| Formula | Symmetry | System | Functional | Remark | Result |
|---|---|---|---|---|---|
| beta-Ga2O3 | C2/m | Hf on Ga's site next to a vacancy of Ga, charge 0, spin 1, on the Ga site with 4 O at a mean 1.84 Å and the Ga site with 4 O at a mean 1.84 Å, about C2h symmetry, nucleus: Hf with 6 O at 2.06 Å, part of the defect, 3.68 Å from the atom with the most spin | DFT-HSE06 | - | integrated spin magnetization in the atom's Voronoi volume -0.001 electrons; d-orbital spin population in the atom's PAW sphere -0.001 electrons |
| gaseous YCl3(SMe2) | - | name: trichloro(dimethyl sulfide)yttrium | G0W0@ωB97X-D3(BJ)//ωB97X-D3(BJ) | not checked against measurements | ionisation energy of occupied level 1, counted from the highest, degenerate levels grouped 11.0 eV; ionisation energy of occupied level 2, counted from the highest, degenerate levels grouped 11.2 eV; ionisation energy of occupied level 3, counted from the highest, degenerate levels grouped 11.4 eV; ionisation energy of occupied level 4, counted from the highest, degenerate levels grouped 12.0 eV; ionisation energy of occupied level 5, counted from the highest, degenerate levels grouped 12.4 eV; ionisation energy of occupied level 6, counted from the highest, degenerate levels grouped 13.1 eV |
| adsorbate-free rutile GeO2(110) | - | recoil ejection of Ge from the surface, outward normal impulse on the germanium atom, bound to the surface via 5 oxygen neighbors and recessed 1.48 Å from the highest atom, recoil energy 15.68 eV, one trajectory in a 1.07 nm² cell at 0 K | r2SCAN molecular dynamics | - | normal component of the Ge kinetic energy after 77.42 fs 2.92 eV; normal component of the Ge kinetic energy after 95.42 fs 2.25 eV; normal component of the Ge kinetic energy after 116.42 fs 1.84 eV |
| monoclinic HfO2 | P21/c | Sr on Hf's site next to interstitial Li, net spin 1 μB at charge 0 and 0 μB at charge -1, in a metastable form at charge -1 | DFT-r2SCAN | one charge is never the lowest (negative U); such values missed their lab check | effective phonon energy at charge 0, 0/-1 configuration coordinate 19 meV; relaxation energy in charge state -1, from the equilibrium geometry of charge state 0 1.44 eV; Huang–Rhys factor in charge state -1, starting from the geometry of charge state 0 55; effective phonon energy at charge -1, 0/-1 configuration coordinate 22 meV; luminescence band width at 0 K for capture of an electron by the defect with charge 0 0.53 eV |
| InP (indium phosphide) | F-43m | ordered alloy formed by replacing 1 out of every 8 In atoms with Ge, neutral In7GeP8 supercell, space group F-43m, (111)[11-2] shear, all other stress components relaxed | DFT-r2SCAN | - | shear stress (true) at 1.4% applied shear strain 0.30 GPa; shear stress (true) at 3.5% applied shear strain 0.72 GPa; shear stress (true) at 7% applied shear strain 1.31 GPa; shear stress (true) at 10.5% applied shear strain 1.75 GPa; shear stress (true) at 14% applied shear strain 2.15 GPa; shear stress (true) at 17.5% applied shear strain 2.53 GPa |
| adsorbate-free hexagonal La2O3(0001) | - | etch step CH3F(g) → CH3 (on 1 O) + F (on 3 La), with the surface's La-O formed (CH3F breaking its C-F bond), periodic slab with a lateral area of 1.20 nm² | rev-vdW-DF2//r2SCAN+rVV10 | not checked against measurements | reaction barrier measured from the adsorbed initial state 1.84 eV; transition-state energy relative to the separated reactants 1.48 eV; ΔE‡_rev 2.90 eV |
| a-InGaZnO (In:Ga:Zn = 2:1:3) | - | O atom (bonded to 2 In, 1 Ga and 1 Zn; to 2 In and 1 Zn without the defect; 3.67 Å from the defect) at interstitial H (charge -1; as H on metal; nearest metals Zn at 1.5 Å, Zn at 1.8 Å, Zn at 1.9 Å, Zn at 2.9 Å and Zn at 3.4 Å) | HSE06 on r2SCAN geometries | such values missed their lab check; a learned potential made the glass; usually not the lowest form at this charge; includes a lasting rearrangement of the glass | C_Q(¹⁷O) -1.23 MHz |
| GaN (gallium nitride) | - | Cd–Sc complex (Cd(Ga)–Sc(Ga)), charge 0, spin 1/2, about Cs symmetry, nucleus: Ga with 4 N at 1.93 to 1.95 Å, 1.95 Å from the atom with the most spin, mean of 2 alike | PBEsol on HSE06 geometries | the isotropic part lacks core polarization | isotropic hf interaction constant a of ⁶⁹Ga -45.0 MHz; b(⁶⁹Ga) (axial hf term, A∥ = a + 2b) 1.80 MHz |
| H transfer from adsorbed N(CH3)2 to the Ni/Si-terminated NiSi(010) surface (unit cell with b < a < c) to give CH3NCH2* and H* | - | - | r2SCAN+rVV10//rev-vdW-DF2 | the same calculation in rev-vdW-DF2 missed its lab check; the barrier may be too low, as DFT didn't follow the whole path | barrier height from the adsorbed reactant to the transition state 0.68 eV |
| bromine-doped cubic ZnS (space group F-43m), 6.25% S-site substitution, 1.6×10²¹ cm⁻³ | - | periodic dopants in the neutral charge state, lattice vectors of the r2SCAN-relaxed undoped host, spin-orbit effects omitted | HSE06 on r2SCAN geometries | not checked against measurements; the Fermi level is uncertain; the sampled k-points may miss some valleys | Fermi level position with respect to the conduction band edge (E_F − E_c) 1.251 eV |
| TiN(111) with a complete O monolayer at the would-be N positions and 1/3 ML of H bound to O | - | Si atom (in Cl5Si2; bonded to 2 Cl and Si, and to O of the surface) of the adsorbed product of the step O-H* + Si2Cl6 → O-Si(SiCl3)Cl2* + HCl (SiCl3 = trichlorosilyl), θ = 1.08 nm⁻² | PBEsol ΔSCF on r2SCAN+rVV10 geometries | not checked against measurements; an idealized termination; the product may have lower forms | E_B(Si 2p3/2) + Φ(adsorbate-free surface) − E_B(Si 2p3/2, Si bonded to 3 Cl and Si in Si2Cl6 gas) -2.72 eV |
| initially bare Ge(100), with buckled dimers (p(2×2)), then modified (added HCl: 6.3 per nm²) | - | recoil ejection of Cl from the surface, kick along the outward normal to the Cl atom, which has 1 Cl-Ge bond to the surface and is outermost, 1.28 nm² cell at 0 K | DFT-r2SCAN | Bader's method divides the host's own bonds unreliably | pre-recoil average Bader net charge of the germanium atoms bonded to it 1.20 e |
| a C dangling bond (backed by three Si) with added OH near the interface of Al2O3 on 4H-SiC(0001) | - | 1.0 Å into the 4H-SiC from interface 2, the C face, (000-1), of 4H-SiC against Al2O3 | DFT-r2SCAN | one site in one model; a metastable level in HSE06; a lower structure may be missing; includes a wider rearrangement of the stack; involves a charge that breaks a bond of the interface's own; the carrier is trapped on other atoms nearby; its depth differs with its charge; the same calculation in HSE06 missed its lab check | 0/-2 CTL referenced to the 4H-SiC VBM 0.52 eV |
| HfB2 | P6/mmm | Sc migration by the vacancy mechanism, on Hf's site, paired with a vacancy of Hf | RPBE on r2SCAN geometries | not checked against measurements; may not be converged with the cell's size | binding energy of the solute–vacancy pair (positive values mean binding) -0.17 eV |
| cyclo[CH(O)CHCHCHCH] adsorbed on Ir(100) | - | - | rev-vdW-DF2 | - | shortest O–Ir bond length between adsorbate and surface 2.12 angstrom; shortest C–Ir bond length between adsorbate and surface 2.13 angstrom; oxygen–carbon bond length in the adsorbate 1.44 angstrom; longest C–C bond in the adsorbed species 1.53 angstrom |
| the first intermediate in the aqueous cleavage of the Ge-Ge bond of Ge(GeH3)(OH)2-GeH3 (a cluster model of germanium) by OH⁻ | - | 2 further explicit waters, etchant at 1 mol/L, associative path; at this point: adduct | ωB97M-V/SMD//B3LYP-D4 | - | Ge-Ge WBO (bond to leaving group) 0.92; IAO atomic charge at the Ge centre 0.95 e; IAO partial charge of the leaving germanium atom 0.22 e |
| amorphous In-Ga-Zn oxide (In:Ga:Zn = 4:1:1) | - | In atom (neighbours O at 2.13, 2.14, 2.14, 2.17 and 2.21 Å; nearest metal In at 3.00 Å; 2.62 Å from the defect) at an O vacancy holding one H (charge 0; as H on metal; the missing O was bonded to 3 In; nearest metals Ga at 2.0 Å, In at 2.3 Å, In at 2.3 Å, In at 2.6 Å and In at 3.7 Å) | HSE06 on r2SCAN geometries | a learned potential made the glass; the structure isn't a minimum in HSE06; it may ionize in a larger cell; this form is never the stable one in HSE06 | atomic s spin population ρ_s in the PAW sphere 0.005 electrons; p-orbital spin population in the atom's PAW sphere 0.006 electrons; d-orbital spin population in the atom's PAW sphere 0.003 electrons |
| oxidation of the Ge–Ge bond in the germanium cluster model GeH2(OH)–GeH3 by ClO⁻ in aqueous solution | - | stepwise oxidation mechanism, 3 additional explicit waters, etchant concentration 1 mol/L | r2SCAN-D4/SMD//B3LYP-D4 | this method missed its lab check; no saddle was found, so a constrained structure stands in for it; in ωB97M-V/SMD it lies below a neighboring minimum, so is no barrier from that side | first transition-state free energy referenced to the reactants at infinite separation (germanium–oxygen bond formation, 25 °C) 29.5 kJ/mol |
| SrZrO3 (perovskite, 8 f.u.) with 1 Y-for-Zr and 1 Nb-for-Zr substitutions | - | lowest-energy arrangement identified, zero stress, space group P-1 | HSE06 on r2SCAN+rVV10 geometries | not checked against measurements | computed bandgap 4.39 eV |
| RuAl (ruthenium aluminide) | Pm-3m | randomly distributed Mg_Ru substitutional defects, 11.8 defects per 100 lattice sites, i.e. 24% of the Ru sublattice | DFT-PBEsol | - | mass per unit volume 6.54 g cm⁻³; (V − V_perfect)/V_perfect at equal number of lattice sites (uncertainty ≥ 0.5 pp) 5.9 % |
| single Cu adatom on Au(111) with both in-plane lattice constants reduced by 1.5% | - | - | transition-state theory on PBEsol with r2SCAN+rVV10's prefactor | not checked against measurements | hopping rate per path in the easiest direction at 25 °C 2e+10 s⁻¹; hopping rate per path in the easiest direction at 100 °C 5.3e+10 s⁻¹ |
| gaseous ZnH(vinyl) | - | name: hydrido(vinyl)zinc | G0W0@ωB97X-D3(BJ)//ωB97X-D3(BJ) | - | ionisation energy of occupied level 1, counted from the highest, degenerate levels grouped 10.2 eV |
| a-GaZnO (Ga:Zn = 1:2) | - | H atom (neighbours Zn at 1.59 Å (which has 3 O), Zn at 1.65 Å (3 O); nearest O at 2.64 and 2.68 Å) at an O vacancy holding one H (charge -1; as H on metal; the missing O was bonded to 1 Ga and 3 Zn; nearest metals Ga at 1.7 Å, Zn at 1.9 Å, Zn at 2.1 Å, Zn at 2.3 Å and Ga at 3.5 Å) | HSE06 on r2SCAN geometries | such values missed their lab check, which had only other elements; a learned potential made the glass; metals trap two of the electrons, and in HSE06 such forms are almost never as stable as charge +1 | ²H C_Q 0.074 MHz; asymmetry η_Q of the quadrupole coupling tensor 0.48 |
| BaTiO3 (perovskite, 8 f.u.) with 1 Sc-for-Ti and 1 Nb-for-Ti substitutions | - | stress-free monoclinic Cm phase, most stable ordering found, pseudocubic frame with a ≤ b ≤ c | DFT (LDA) | the same calculation in r2SCAN+rVV10 missed its lab check; the cell is polar, so this may be a frozen ferroelectric's response | soft phonon frequency for polarization along a 118 cm^-1; soft-mode frequency (E ∥ b) 118 cm^-1; c-axis soft-mode frequency 159 cm^-1; soft-mode share of the a-axis lattice permittivity 0.23; relative weight of the soft mode in the phonon part of the permittivity (E ∥ b) 0.23; c-axis soft-mode contribution normalized to the c-axis ionic dielectric constant 0.17 |
| the gas-phase dissociation AlMe3(py) → AlMe3 + pyridine | - | py: pyridine | CCSD(T)//ωB97X-D3(BJ) | not checked against measurements | BDE at 0 K 1.14 eV |
| hydroxylated anatase TiO2(001) at a terminal OH coverage of 4.7 nm⁻² | - | C atom (in C11H19O2Ti; bonded to 3 H and C; 2.1 Å above the adsorbate-free surface's top heavy atom; one of 2 alike) of the adsorbed product of the step O-Ti(C5Me5)(OMe)2* + H2O → O-Ti(C5Me5)(OH)(OMe)* + MeOH (earlier: Ti(C5Me5)(OMe)3 binds at O-H and loses OMe as MeOH), θ = 0.78 nm⁻² | r2SCAN+rVV10 | the real surface's full reconstruction is left out; the product may have lower forms | shortest C–H bond 1.09 angstrom; largest bond length d(C–H) 1.10 angstrom; d(C–C) 1.49 angstrom |
| amorphous In-Ga oxide (In:Ga = 3:1) | - | O atom (bonded to 4 In; 2.96 Å from the defect) at an O vacancy (charge +2; the missing O was bonded to 3 In; nearest metals In at 2.5 Å, In at 2.6 Å, In at 2.9 Å, Ga at 3.1 Å and In at 3.2 Å) | DFT-r2SCAN | such values missed their lab check; a learned potential made the glass; includes a lasting rearrangement of the glass | C_Q(¹⁷O) -3.57 MHz; asymmetry η_Q of the quadrupole coupling tensor 0.43 |
| a-InGaZnO (In:Ga:Zn = 3:2:1) | - | O atom (bonded to 1 In, 1 Ga and 1 Zn; 3.42 Å from the defect) at interstitial H (charge -1; as H on metal; nearest metals Zn at 1.8 Å, In at 1.9 Å, Ga at 2.6 Å, Ga at 3.0 Å and In at 3.0 Å) | DFT-r2SCAN | not checked against measurements; a learned potential made the glass; usually not the lowest form at this charge; without the cell's charged background, about 0.2 eV higher per unit of positive charge; with the core hole its sign may differ | O 1s binding energy shift without final-state effects, relative to the O average in the defect-free film -0.11 eV; initial-state O 1s core-level binding energy shift relative to the same atom in the defect-free structure 0.09 eV |
| OH-terminated α-cristobalite SiO2(101) with 4.9 single Si-OH groups per nm² | - | band of the antisymmetric Si-O stretch of O bonded to two Si (one mode per cell) at the reacting site before the step O-SiMe3* + HfCl4 → O-HfCl3* + SiMe3Cl (earlier: SiMe3(NMe2) binds at O-H and loses NMe2 as HNMe2), lateral cell size 1.6 nm² | r2SCAN+rVV10 | such values missed their lab check in r2SCAN+rVV10 | vibrational frequency in the harmonic approximation 1085 cm^-1; harmonic wavenumber after deuteration (H → D) 1085 cm^-1 |
| SiH4 adsorbed on Rh(111) precovered with 11.9 F per nm² | - | 1.01 nm² cell | optB88-vdW//rev-vdW-DF2 | the same calculation in rev-vdW-DF2 missed its lab check on clean surfaces; it may split as it lands | binding energy to the surface (negative if bound) -0.92 eV |
| baddeleyite (zirconia) | - | Mg–Nb complex (Mg(Zr)–Nb(Zr)), charge -1, atom: Mg with 7 O at 2.08 to 2.48 Å, part of the defect | r2SCAN ΔSCF | such values missed their lab check, which had only other elements; the frozen core may make Mg's shifts 10 to 20% too large | Mg 2p core-level binding energy shift relative to substitutional Mg on the Zr site in charge state -2 0.30 eV; initial-state contribution to the Mg 2p core-level shift relative to substitutional Mg on the Zr site in charge state -2 0.29 eV; Mg 2p XPS shift due to final-state effects (referenced to magnesium substituting for zirconium in the -2 charge state) 0.01 eV |
| gaseous PtF(acac) | - | name: (acetylacetonato)fluoroplatinum | ωB97M-V without VV10//ωB97X-D3(BJ) | - | dipole moment 6.60 D |